Computed values

Within DFT-PBEsol, monoclinic Al1 Ga2 In1 P4(010) surface (Cm) (9.8 Å thick film) is found to have a mean NN distance of 2.357 Å, a film thickness t from the outermost nuclear positions of 8.482 Å and a shortest interatomic distance of 2.291 Å.
orthorhombic Pb1 Pd1 Sr4(100) surface (Pmn2₁) (10.7 Å thick film) was studied in DFT-PBE, where its mean NN distance equals 3.122 Å, its film thickness t from the outermost nuclear positions equals 8.587 Å and its shortest interatomic distance equals 2.978 Å.
Within DFT-PBE, orthorhombic Mo1 Si1 Zr1(110) surface (Fmmm) (4.4 Å thick film) is found to have a mean NN distance of 2.559 Å, a film thickness t from the outermost nuclear positions of 3.129 Å and a shortest interatomic distance of 2.347 Å.
Within PBE+D3(BJ), a free-standing 2D crystal of hexagonal Nb1 Se1 Te1 (P6₃mc) (1-layer) is found to have a mean NN distance of 2.660 Å, a thickness between the outermost atoms of 3.517 Å and a lattice parameter along the a axis of 3.533 Å.
hexagonal Co1 Ga1 Hf1(101̄0) surface (P6̄2m) (11.9 Å thick film) was studied in DFT-PBEsol, where its mean NN distance equals 2.500 Å, its film thickness t from the outermost nuclear positions equals 10.25 Å and its shortest interatomic distance equals 2.430 Å.
Within DFT-PBEsol, Heusler VCo₂Al(110) surface (8.0 Å thick film) is found to have a mean NN distance of 2.357 Å, a film thickness t from the outermost nuclear positions of 6.364 Å and a shortest interatomic distance of 2.273 Å.
The (11-20) surface of SnGe4SeTe4 (R3m) (4.2 Å film) was studied in DFT-PBEsol, where its mean NN distance equals 2.714 Å, its film thickness t from the outermost nuclear positions equals 2.374 Å and its shortest interatomic distance equals 2.540 Å.
Within DFT-r2SCAN, tetragonal Ir1 La1 P1(110) surface (I4₁md) (7.3 Å thick film) is found to have a mean NN distance of 2.534 Å, a film thickness t from the outermost nuclear positions of 5.708 Å and a shortest interatomic distance of 2.268 Å.
A free-standing 2D crystal of monoclinic As1 Ge5 P5 Si1 (Cm) (number of layers: 3) was studied in PBE+D3(BJ), where its mean NN distance equals 2.346 Å, its thickness between the outermost atoms equals 17.31 Å and its mean interlayer distance equals 6.175 Å.
A free-standing 2D crystal of monoclinic Cl4 Fe1 Ni1 (C2/m) (1-layer) was studied in rev-vdW-DF2, where its mean NN distance equals 2.407 Å, its thickness between the outermost atoms equals 2.752 Å, its lattice parameter along the a axis equals 3.466 Å and its length of lattice vector b equals 6.041 Å.
rhombohedral Mg1 Ni1 O2(112̄0) surface (R3̄m) (7.4 Å thick film) was studied in DFT-PBEsol, where its mean NN distance equals 1.999 Å, its film thickness t from the outermost nuclear positions equals 5.824 Å and its shortest interatomic distance equals 1.928 Å.
Within DFT-PBE, the (100) surface of TiW2 (Fmmm) (7.9 Å film) is found to have a mean NN distance of 2.610 Å, a film thickness t from the outermost nuclear positions of 6.336 Å and a shortest interatomic distance of 2.504 Å.
Within DFT-PBEsol, zinc blende InP(110) surface (14.5 Å thick film) is found to have a mean NN distance of 2.529 Å, a film thickness t from the outermost nuclear positions of 12.93 Å and a shortest interatomic distance of 2.509 Å.
A free-standing 2D crystal of monoclinic Nb1 S2 Te2 Zr1 (P2/m) (number of layers: 2) was studied in r2SCAN+D3(BJ), where its mean NN distance equals 2.605 Å, its thickness between the outermost atoms equals 10.32 Å and its mean interlayer distance equals 6.492 Å.
Within DFT-PBEsol, monoclinic Cu1 Ni2 Ru2(001) surface (C2/m) (5.4 Å thick film) is found to have a mean NN distance of 2.479 Å, a film thickness t from the outermost nuclear positions of 4.124 Å and a shortest interatomic distance of 2.478 Å.
Within DFT-PBEsol, orthorhombic O3 W1 (Cmcm) (remark: doubtful) is found to have a mean NN distance of 1.807 Å.
Within DFT-PBEsol, rutile VO₂(100) surface (4.5 Å thick film) is found to have a mean NN distance of 1.789 Å, a film thickness t from the outermost nuclear positions of 4.138 Å and a shortest interatomic distance of 1.786 Å.
Within DFT-PBEsol, cubic Fe3 Sn1(110) surface (Fm3̄m) (6.3 Å thick film) is found to have a mean NN distance of 2.528 Å, a film thickness t from the outermost nuclear positions of 4.768 Å and a shortest interatomic distance of 2.480 Å.
Within DFT-PBE, the (001) surface of MgZnO2 (I41/amd) (8.6 Å film) is found to have a mean NN distance of 2.122 Å, a film thickness t from the outermost nuclear positions of 6.599 Å and a shortest interatomic distance of 2.091 Å.
Within DFT-PBEsol, orthorhombic Mo2 Si6 W1(001) surface (C222) (19.7 Å thick film) is found to have a mean NN distance of 2.519 Å, a film thickness t from the outermost nuclear positions of 17.62 Å and a shortest interatomic distance of 2.429 Å.
The (100) surface of Cu2As (P4/nmm) (5.6 Å film) was studied in DFT-r2SCAN, where its mean NN distance equals 2.365 Å, its film thickness t from the outermost nuclear positions equals 4.298 Å and its shortest interatomic distance equals 2.321 Å.
A free-standing 2D crystal of monoclinic As2 Se3 (C2/m) (1-layer) was studied in r2SCAN+D3(BJ), where its mean NN distance equals 2.470 Å, its thickness between the outermost atoms equals 5.939 Å, its lattice parameter along the a axis equals 3.720 Å and its length of lattice vector b equals 9.533 Å.
The (010) surface of HfO2 (P21212) (7.7 Å film) was studied in DFT-PBEsol, where its mean NN distance equals 1.990 Å, its film thickness t from the outermost nuclear positions equals 6.931 Å and its shortest interatomic distance equals 1.911 Å.
orthorhombic Al1 Li1 Si2 Y1(100) surface (Imm2) (4.0 Å thick film) was studied in DFT-PBE, where its mean NN distance equals 2.568 Å, its film thickness t from the outermost nuclear positions equals 3.016 Å and its shortest interatomic distance equals 2.363 Å.
monoclinic Al1 O4 Ta1(001) surface (C2/m) (6.2 Å thick film) was studied in DFT-PBEsol, where its mean NN distance equals 1.867 Å, its film thickness t from the outermost nuclear positions equals 4.604 Å and its shortest interatomic distance equals 1.800 Å.
Within DFT-PBE, hexagonal Hf3 Zr1(112̄0) surface (P6̄m2) (6.4 Å thick film) is found to have a mean NN distance of 3.025 Å, a film thickness t from the outermost nuclear positions of 4.538 Å and a shortest interatomic distance of 3.012 Å.
hexagonal Mo1 N2 Zr1(112̄0) surface (P6̄m2) (8.8 Å thick film) was studied in DFT-PBEsol, where its mean NN distance equals 2.107 Å, its film thickness t from the outermost nuclear positions equals 7.585 Å and its shortest interatomic distance equals 1.989 Å.
Within DFT-PBEsol, monoclinic Pd1 Pt1 Te4(001) surface (P2₁/c) (10.0 Å thick film) is found to have a mean NN distance of 2.679 Å, a film thickness t from the outermost nuclear positions of 8.347 Å and a shortest interatomic distance of 2.643 Å.
Within DFT-PBE, orthorhombic Mg1 P2 Si1(010) surface (Pna2₁) (8.1 Å thick film) is found to have a mean NN distance of 2.286 Å, a film thickness t from the outermost nuclear positions of 6.912 Å and a shortest interatomic distance of 2.133 Å.
Within DFT-PBE, orthorhombic N5 Nb3(001) surface (Cmcm) (5.2 Å thick film) is found to have a mean NN distance of 1.931 Å, a film thickness t from the outermost nuclear positions of 4.197 Å and a shortest interatomic distance of 1.869 Å.
Within DFT-PBEsol, hexagonal N2 Ti1 Zr1(112̄0) surface (P6̄m2) (4.6 Å thick film) is found to have a mean NN distance of 2.008 Å, a film thickness t from the outermost nuclear positions of 3.024 Å and a shortest interatomic distance of 1.923 Å.
Within DFT-PBE, monoclinic Ga6 Nb1 Ta1(010) surface (C2/m) (3.8 Å thick film) is found to have a mean NN distance of 2.589 Å, a film thickness t from the outermost nuclear positions of 2.769 Å and a shortest interatomic distance of 2.560 Å.